First-principles data

Task: estimate the r2SCAN result for CePdAl [P-62m].
Answer: density 7.18 g/cm³

Task: estimate the r2SCAN+rVV10 result for germane [P212121].
Answer: density 1.98 g/cm³

Q: What does r2SCAN give for CaPt2ZnSi [P4/nmm] (remark: elastically unstable)?
A: The density is 9.76 g/cm³.

Q: What does r2SCAN give for LaZnGaAl2 [I-4m2]?
A: The density is 5.33 g/cm³.

Q: What does r2SCAN give for Ba4ZnTiTa2O12 [I41/amd]?
A: The density is 7.50 g/cm³.

Q: What does r2SCAN give for Ba5Ca [P4/mmm]?
A: The density is 3.18 g/cm³.

Q: What does r2SCAN give for Tb5Si3C [P63/mcm]?
A: The density is 7.32 g/cm³.

Task: estimate the r2SCAN result for InZr5S8 [Cm].
Answer: density 4.40 g/cm³

Task: estimate the r2SCAN result for Ba2Au3Zn2 [Cmcm].
Answer: density 9.22 g/cm³

Task: estimate the r2SCAN result for Sr2Rh4Sb3As [P-4m2].
Answer: density 7.97 g/cm³

Q: What does r2SCAN+U give for strontium molybdate(IV) [C2/m]?
A: The density is 5.99 g/cm³.
As measured, SrMoO3 (cubic perovskite, Pm-3m) has a density of 6.127 g/cm³ (theoretical density).

Task: estimate the r2SCAN result for SrNi4Ge6 [I-42m].
Answer: density 7.10 g/cm³

Task: estimate the r2SCAN+rVV10 result for NiB12H12 [C2/c] (remark: elastically unstable).
Answer: density 1.44 g/cm³

Task: estimate the r2SCAN result for Ba8RhAg2Au [P2/m].
Answer: density 4.63 g/cm³

Q: What does r2SCAN give for BiCuS2 [Pm]?
A: The density is 6.25 g/cm³.
As measured, BiCuS2 (emplectite, Pnma) has a density of 6.38 g/cm³ (298 K, specific gravity).

Task: estimate the r2SCAN result for SrAg3F12 [R-3c] (remark: elastically unstable).
Answer: density 4.87 g/cm³

Task: estimate the r2SCAN result for Sc6Mg2C [Fm-3m].
Answer: density 2.78 g/cm³

Task: estimate the r2SCAN result for AgSnSeF [P4/nmm].
Answer: density 6.90 g/cm³

Q: What does r2SCAN give for Sc2TaFe2 [Cmmm] (remark: elastically unstable)?
A: The density is 7.29 g/cm³.

Q: What does r2SCAN give for La6BiO12 [R-3]?
A: The density is 6.51 g/cm³.

Q: What does r2SCAN+U give for Ag2NiSnF8 [P2/m]?
A: The density is 5.05 g/cm³.

Task: estimate the r2SCAN result for Sr2CrO5 [C2/m] (remark: elastically unstable).
Answer: density 3.95 g/cm³

Q: What does r2SCAN+U give for Sr2Ti2O5 [C2/m]?
A: The density is 4.76 g/cm³.

Task: estimate the r2SCAN+U result for CrV2O7 [Pa-3].
Answer: density 2.97 g/cm³

Q: What does r2SCAN give for Sc2ZrCo9 [R-3m]?
A: The density is 7.44 g/cm³.

Q: What does r2SCAN+rVV10 give for La4NiTe3 [Cmmm]?
A: The density is 6.46 g/cm³.

Q: What does r2SCAN give for Pd2RhTe2 [Ibam]?
A: The density is 9.73 g/cm³.

Q: What does r2SCAN give for YSc5Mg4 [P4/mmm]?
A: The density is 2.78 g/cm³.

Task: estimate the r2SCAN+U result for Sr4CoTiO8 [Cmmm].
Answer: density 5.33 g/cm³

Q: What does r2SCAN give for potassium hexafluoroplatinate(V) [R-3] (remark: elastically unstable)?
A: The density is 5.03 g/cm³.

Task: estimate the r2SCAN+U result for VMo2O6 [P42/mnm].
Answer: density 5.70 g/cm³

Task: estimate the r2SCAN result for Sr2Zn4AlSn3 [P-4m2].
Answer: density 5.87 g/cm³